First-principles data

* Gd$_{2}$O$_{2}$Te (I4/mmm, No. 139), temperature: 300: Boltzmann equation in r2SCAN mean relative phonon linewidth at 300 K (r2SCAN) 2.1 %, off-diagonal share of the lattice thermal conductivity at 300 K from r2SCAN Boltzmann transport 2.90 %
* NaCdBS3 (Cc): DD-RSH-CAM with spin-orbit coupling computed E$_{g}$ 4.45 eV
* As$_{4}$Ga$_{2}$SnZn (I$\bar{4}$, No. 82), (001) facet: DFT (r2SCAN) surface energy 0.85 J/m²
* ISbZn$_{2}$ (I$\bar{4}$2d, No. 122): DFT (r2SCAN) net magnetization 0.00 μB/atom
* CaCeP$_{2}$ (I4$_{1}$/amd, No. 141): DFT-PBEsol f → unoccupied band transition energy within Hubbard-I 0.8 eV
* Bi$_{3}$DyO$_{13}$PbSi$_{3}$ (P6$_{3}$, No. 173): DFT (r2SCAN) cell volume per atom 13.8 A^3/atom
* AgCu$_{6}$Zn$_{6}$ (I4/mmm, No. 139): DFT (r2SCAN) rms Fermi velocity 12.21 10⁵ m/s
* NiCoO2 (R-3m), temperature: 300, grain: 20: Boltzmann equation in r2SCAN+U r2SCAN+U BTE mode-averaged phonon linewidth normalized by frequency at 300 K 1.80 %, κ$_{C}$/(κ$_{P}$ + κ$_{C}$) at T = 300 K (r2SCAN+U phonon BTE) 1.00 %
* BRh (P6$_{3}$/mmc, No. 194): DFT (r2SCAN) net magnetization 0.00 μB/atom
* Al$_{4}$Bi$_{2}$InSb$_{3}$ (R3m, No. 160), (11$\bar{2}$0) facet: r2SCAN+rVV10 surface energy 0.63 J/m²
* BeCaO$_{2}$ (I$\bar{4}$2d, No. 122): DFT (r2SCAN) clamped-ion permittivity ε$_{∞}$ computed with the r2SCAN functional 3.41
* SbNOF6 (P-1): r2SCAN+rVV10 ρ 3.61 g/cm3, E$_{hull}$ (compound itself excluded from the hull) -63 meV per atom, cohesive energy of the solid 3.68 eV atom⁻¹